Computed values

compound  symmetry  case  method  remark  result  experimental value
MgCdSe2  P-4m2  -  Boltzmann equation in r2SCAN  -  fraction of the phonon thermal conductivity carried by interband tunneling at 300 K (r2SCAN BTE) 0.78 %; ratio of maximum to minimum directional lattice thermal conductivity at 300 K from the Boltzmann transport equation with the r2SCAN functional 1.21; r2SCAN BTE phonon thermal conductivity κ$_{ph}$ in the direction of poorest heat conduction at 300 K 6.63 W/(m·K); mean ratio of phonon line width to phonon frequency at 300 K (DFT-BTE, r2SCAN) 1.11 %; isotropic average of the lattice thermal conductivity tensor at 300 K (Boltzmann transport, r2SCAN meta-GGA) 7.57 W/(m·K)  -
orthorhombic Ga$_{5}$N$_{3}$S$_{3}$  Pmm2, no. 25  -  r2SCAN+rVV10  -  ρ 4.94 g cm⁻³; decomposition energy (negative if stable) 125 meV atom⁻¹; cohesive energy per atom 4.16 eV/atom  -
tetragonal ordered Sn$_{0.25}$Ge$_{0.25}$Si$_{0.5}$  I-42d, no. 122  -  Boltzmann equation in the hybrid HSE06  -  relative weight of the Wigner coherence term in κ$_{lat}$ at 300 K (BTE with the HSE06 hybrid functional) 0.35 %; κ$_{lat}$ anisotropy (most conductive over least conductive direction) at T = 300 K in HSE06 1.12; smallest principal value of the lattice thermal conductivity tensor at 300 K (HSE06) 52.78 W/(m·K); mean relative phonon linewidth at 300 K (HSE06) 0.2 %; mean phonon thermal conductivity at 300 K from Boltzmann transport with the HSE06 hybrid functional 56.99 W/(m·K)  -
cubic Zr$_{6}$Cu$_{7}$Zn$_{16}$  Fm-3m, no. 225  -  r2SCAN, for the best-conducting or the mean polarisation  above a zero of ε1 at 0.78 eV that is too damped to count  first plasmon energy E$_{p}$ (best-conducting or mean polarisation) 14.59 eV  -
hexagonal Zr$_{2}$N$_{2}$Se  P6$_{3}$/mmc, no. 194  -  r2SCAN  -  max. principal κ$_{L}$ (300 K, BTE, r2SCAN) 21.30 W/(m·K)  -
InAs  -  -  r2SCAN  -  incompressibility 57 GPa  bulk modulus = 60 GPa (zincblende)
triclinic Ni$_{7}$PdGe$_{8}$  P-1, no. 2  (-111) surface plane, no spin  r2SCAN  -  work function 4.64 eV  -
monoclinic Bi$_{2}$W$_{3}$O$_{12}$  P2$_{1}$/c, no. 14  -  HSE06  -  magnetic moment per atom 0.00 μB/atom  -
TmMoO4  C2/c  -  r2SCAN  -  ρ 7.76 g cm⁻³; decomposition energy (negative if stable) 12 meV atom⁻¹  -
orthorhombic PbAl$_{2}$O$_{4}$  Ama2, no. 40  -  HSE06  -  calculated energy band gap 5.26 eV  -
orthorhombic Ca$_{3}$MgTe$_{4}$  Cmmm, no. 65  -  r2SCAN  -  cell volume per atom 31.0 Å³/atom  -
tetragonal TaNi$_{3}$Pt$_{4}$  I4/mmm, no. 139  -  r2SCAN  the magnetic order is undecided  maximum atomic magnetic moment μ$_{max}$ 0.83 Bohr magnetons; saturation magnetisation μ_0M_s 0.00 T; unsigned degree of spin polarisation at E$_{F}$ 0.00 %; E(lowest non-FM order) − E(FM) -3 meV per magnetic atom  -
tetragonal Cu$_{2}$MgBr$_{4}$  I-42m, no. 121  -  HSE06  -  magnetic moment per atom 0.00 μB/atom  -
tetragonal Cu$_{4}$ZrTe$_{4}$  I-42m, no. 121  -  HSE06  -  calculated E$_{g}$ (direct) 2.22 eV  -
orthorhombic CaPbO$_{3}$  -  -  r2SCAN  -  incompressibility 130 GPa  -
rhombohedral MgB  R-3m, no. 166  -  r2SCAN+rVV10  -  transport spin polarisation P$_{t}$ (negative for minority spin) 0.00 %; root-mean-square Fermi speed ⟨v_F²⟩^(1/2) 8.34 10⁵ m/s; min. plasma freq. over all directions 5.00 eV; electron mean free path–resistivity product λρ_0 13.5 10⁻¹⁶ Ω m²; resistivity–mean free path product along the most favorable axis 12.2 10⁻¹⁶ Ω m²; ρλ along the worst axis 17.4 10⁻¹⁶ Ω m²  -